DFT results

We ran DFT-r2SCAN on a Pb atom occupying a Ga lattice site in beta-Ga₂O₃ (in its lowest form at each charge) (remark: not checked against measurements) and found that its relaxation volume in charge state +1 with the Fermi level at the valence band maximum is 10.8 Å^3, its ΔV_rel (q = +1, EF = EC) is 18.1 Å^3, its sensitivity of the defect formation energy to biaxial tensile strain in the (001) plane, charge state +1, electron chemical potential at the VBM is -178 meV/% and its linear coefficient of E_f(ε) for uniaxial stress in the [100] direction, ε > 0 in tension, charge state +1, εF at the VBM is -27 meV/%.
We ran HSE06 ΔSCF on r2SCAN+rVV10 geometries on an N atom (in C8H20HfN2; bonded to 2 C and Hf) of the adsorbed product of the step O-H* + O-Hf(NEt2)3* → (O)2Hf(NEt2)2* + HNEt2 (earlier: Hf(NEt2)4 binds at O-H and loses NEt2 as HNEt2) on hydroxylated m-HfO₂(1̄11) slab with 2.3 singly coordinated and 2.3 bridge-bonded OH groups per nm² of surface (coverage 0.76 per nm²) (remark: not checked against measurements; the product may have lower forms) and found that its core-level N 1s binding-energy shift (relative to N bonded to 2 C and Hf in gaseous Hf(NEt2)4) is -0.12 eV.
When HCN adsorbed on the Si-terminated (112) surface of tetragonal MoSi₂ is calculated with optB88-vdW//rev-vdW-DF2 (remark: the same calculation in rev-vdW-DF2 missed its lab check; the surface itself rearranges), the adsorption energy E_ads (negative = bound) is -1.60 eV and the formation energy E_f with respect to gaseous CH₄, NH₃ and H₂ is 1.49 eV.
When H_O (one H on an O site) in amorphous In-Sn-Zn oxide with In:Sn:Zn = 3:1:2 (charge 0, with H bonded to Zn at 1.75 Å, Zn at 1.75 Å, Zn at 1.95 Å, and 2.80 Å from the nearest O) is calculated with DFT-r2SCAN (remark: a learned potential made the glass), the net Bader charge of H is -0.48 e.
We ran LAK on r2SCAN geometries on a Zn atom (neighbours O at 1.92, 1.94, 1.98 and 2.08 Å; nearest metal Ga at 2.90 Å; 6.51 Å from the defect) at an O vacancy holding one H (charge 0; as H on metal; the missing O was bonded to 2 Ga and 1 Zn; nearest metals Zn at 1.6 Å, Ga at 1.9 Å, Ga at 2.2 Å, Zn at 3.3 Å and Zn at 3.6 Å) in amorphous gallium-zinc oxide (2:1 Ga:Zn) (remark: a learned potential made the glass; this form is never the stable one in HSE06) and found that its l = 0 component of the spin population in the atom's PAW augmentation sphere is 0.002 electrons, its p-electron spin moment of the atom within its PAW sphere is 0.002 electrons and its spin-up minus spin-down d occupation in the atom's PAW sphere is 0.002 electrons.
When the reaction O-H* + RuCp2 → O-Ru(C5H5)* + CpH (RuCp2 = bis(cyclopentadienyl)ruthenium) at a full inhibitor layer of butylphosphonic acid (bound by BuPO3H2 + OH* → PC4H10O3* + H2O; 0.7 per nm²) on methylated amorphous SiO2 (a model of SiOCH), with 2.8 Si-CH3 and 1.4 OH per nm² (1.45 nm² cell) is calculated with rev-vdW-DF2//r2SCAN+rVV10 (remark: not checked against measurements; one patch of a glass that a learned potential made; the slab may have a lower form), the ETS relative to the separated reactants is 1.77 eV, the Ea from the adsorbed state is 2.43 eV, the change in transition-state energy due to the inhibitor (inhibited − uninhibited, most favorable site on each) is 0.40 eV, the reaction energy before product desorption, relative to the separated reactants is 1.02 eV and the reaction energy between isolated reactants and isolated products is 2.57 eV.
When an In atom (bonded to 6 O; 3.69 Å from the defect) at interstitial H (charge -1; as a hydroxyl; nearest metals In at 2.7 Å, In at 2.9 Å, In at 2.9 Å, In at 3.0 Å and In at 3.2 Å) in glassy In₂O₃ is calculated with HSE06 on r2SCAN geometries (remark: such values missed their lab check, which had only other elements; a learned potential made the glass; the structure isn't a minimum in HSE06; it may ionize in a larger cell; metals trap two of the electrons, and in HSE06 such forms are almost never as stable as charge +1; includes a lasting rearrangement of the glass), the ¹¹⁵In nuclear quadrupole coupling constant (C_Q) is 327 MHz.
When an O atom (neighbours Zn at 1.98 Å (which has 4 O), In at 2.11 Å (6 O), In at 2.13 Å (6 O), Zn at 2.19 Å (5 O)) in a-InGaZnO₄ (low density, 5.53 g/cc) (defect-free, quenched sample 1) is calculated with LAK ΔSCF on r2SCAN geometries (remark: not checked against measurements; a learned potential made the glass), the O 1s core-level binding energy shift relative to the O average in the defect-free film is -0.46 eV.
We ran DFT-r2SCAN on the C-N pair (C_O–N_O) in α-Al₂O₃ (charge +3, atom: C with 1 N at 1.29 Å, 1 O at 1.47 Å and 2 Al at 2.18 to 2.22 Å, part of the defect) and found that its ground-state q_Bader(C) is 0.58 e.
We ran HSE06-D3(BJ)//r2SCAN+rVV10 on a neutral In atom on Si's site in clean Si(111)-2×2 with adatoms (1.54 nm² cell) (remark: r2SCAN+rVV10 missed its lab check; the reference has a trapped carrier, so it depends on that one's depth) and found that its segregation energy from the sixth atomic layer to an adatom's place (negative if favourable) is -1.98 eV, its segregation energy from the sixth atomic layer to the top atomic layer (a site that bears an adatom) (negative if favourable) is -1.39 eV, its segregation energy from the sixth atomic layer to the top atomic layer (a threefold site) (negative if favourable) is -0.95 eV, its E_seg(6→2), negative = favourable is -0.71 eV and its E_seg(6→3), negative = favourable is -0.52 eV.
We ran rev-vdW-DF2 on Mo(111) with adsorbed CH₂C(C)CH and found that its nearest surface Mo distance from adsorbate C is 2.12 Å, its length of the longest C-C bond within the adsorbed species is 1.46 Å and its longest carbon-hydrogen bond length in the adsorbate is 1.11 Å.
We ran r2SCAN+rVV10 on K on free-standing graphene with an O_4 divacancy (O substituting rim carbons) (remark: not checked against measurements) and found that its cross-layer diffusion barrier starting at the landing site is 3.50 eV.
We ran LAK + Boltzmann transport with a constant mean free path on bcc Ta (r2SCAN structure) (remark: the same calculation in r2SCAN missed its lab check) and found that its ordinary RH at 295 K (low-field limit, negative if electron-like) is 0.949 ×10⁻¹⁰ m³/C.
When Cl on Bi's site in free-standing monolayer BiOCl is calculated with rev-vdW-DF2 (remark: not checked against measurements), the neutral defect formation energy referenced to Cl₂ gas and solid Bi is 5.66 eV.
When near-interface oxygen vacancy in a-HfO₂/a-Al₂O₃ (0.5 Å into the amorphous Al2O3 from interface 2, at a site bonded to 2 Al + 1 Hf) is calculated with DFT-HSE06 (remark: one site in one model; this method missed its lab check), the one third of the trace of the 27Al hyperfine tensor A, atom with the most spin, charge state +1 is 672.3 MHz.
We ran scalar-relativistic CCSD(T) on the Y + Sn system (two neutral atoms in free space) (lowest electronic state found, relative to the separate atoms) (remark: not checked against measurements) and found that its pair interaction energy at an interatomic distance of 0.4 Å is 5427.7 eV, its pair interaction energy at an interatomic distance of 0.45 Å is 3852.6 eV, its pair interaction energy at an interatomic distance of 0.5 Å is 2832.6 eV, its pair interaction energy at an interatomic distance of 0.6 Å is 1639.5 eV, its pair interaction energy at an interatomic distance of 0.7 Å is 982.3 eV and its pair interaction energy at an interatomic distance of 0.8 Å is 588.5 eV.
When LiPdIn₂ (Fm3̄m) ((001) top surface, current along [110], single crystal with fully diffuse surfaces) is calculated with r2SCAN + a Boltzmann size-effect model (remark: not checked against measurements; its bulk resistivity comes from a calculation that missed its lab check), the square-wire resistivity at 295 K and 5 nm linewidth is 36.2 μΩ cm, the square-wire resistivity at 295 K and 10 nm linewidth is 22.6 μΩ cm and the square-wire resistivity at 295 K and 20 nm linewidth is 15.7 μΩ cm.
We ran ωB97M-V/SMD//B3LYP-D4 on the second transition state in the aqueous cleavage of the Si-O bond of Si(OH)2F-OSi(OH)3 (a cluster model of SiO2) by H3PO4 (3 further explicit waters, etchant at 1 mol/L, associative path; at this point: H transfer) and found that its Wiberg bond index (WBI) for the Si-O bond to the departing group is 0.44, its IAO atomic charge at the Si centre is 1.93 e and its net atomic charge of the leaving O from IAO population analysis is -0.93 e.
We ran PBE0-D3(BJ)//ωB97X-D3(BJ) on MoO₂I⁻ formation by electron attachment to gas-phase MoO₂ClI with loss of a neutral chlorine atom (remark: not checked against measurements) and found that its thermochemical onset at 0 K is 1.54 eV.
When gaseous CoMe(CO) (name: carbonyl(methyl)cobalt) is calculated with r2SCAN-D4//ωB97X-D3(BJ) (remark: not checked against measurements; the double hybrid and the other functionals disagree), the AEA is 1.38 eV and the anion vertical detachment energy is 1.46 eV.
When the reaction Ru(EtCp)(dmpd)* → Ru(CH3C(CH)CHC(CH2)CH3)(EtCp)* + H* on Ru(0001) precovered with 1.3 dmpd per nm² (1.59 nm² cell, dmpd: 2,4-dimethylpentadienyl) is calculated with optB88-vdW//rev-vdW-DF2 (remark: the same calculation in rev-vdW-DF2 missed its lab check on clean surfaces' barriers; any barrier to entering the layer is left out), the transition-state energy referenced to the vapor-phase reactant is -0.44 eV.
We ran scalar-relativistic Hartree-Fock on the As + I system (two neutral atoms in free space) (lowest electronic state found, relative to the separate atoms) (remark: not checked against measurements) and found that its pair interaction energy at an interatomic distance of 0.7 Å is 864.5 eV, its pair interaction energy at an interatomic distance of 0.8 Å is 528.4 eV, its pair interaction energy at an interatomic distance of 0.9 Å is 326.3 eV, its pair interaction energy at an interatomic distance of 1 Å is 208.0 eV, its pair interaction energy at an interatomic distance of 1.1 Å is 137.2 eV and its pair interaction energy at an interatomic distance of 1.2 Å is 92.75 eV.
We ran LDA on r2SCAN+rVV10 geometries on a slab model of the orthorhombic Pca21 ZrO₂ (011) surface (free-standing, 8 cation layers) (polar axis c, at -3% biaxial strain, with 1 × (OH⁻ added on the positive face and H⁺ added on the negative face) per 36 Å² cell) (remark: not checked against measurements; it may have no barrier to the lower form; rough, as the bare film leaves this phase; only metastable) and found that its reaction energy relative to the bare film per pair of charges added to the surfaces, with uptake of H₂O (negative if favorable) is -0.612 eV.
We ran PBEsol ΔSCF on HSE06 geometries on a Si atom (bonded to 3 O at 1.55 to 1.56 Å; 5.0 Å from the defect's centre; 1.7 Å into the amorphous SiO2 from the interface) at an O vacancy with added H (charge +3; 1.2 Å into the amorphous InGaZnO4 from the interface) in a stack of amorphous SiO2 on amorphous InGaZnO4 (remark: atoms' shifts narrowly missed their lab check; one small model of the interface; includes a wider rearrangement of the stack; atoms move off their sites; the passivant doesn't stay bonded at the defect; a final state kept from drawing electrons into an empty level; the frozen core made Si's shifts 12% too large in test molecules) and found that its Si 2p binding energy shift relative to the average inside the defect-free amorphous SiO₂ is 1.44 eV, its initial-state component of the Si 2p binding-energy shift, referenced to the average peak position inside the pristine a-SiO₂ is 1.83 eV and its Si 2p binding energy shift arising from final-state effects, relative to the average line inside the amorphous SiO₂ in the absence of the defect is -0.39 eV.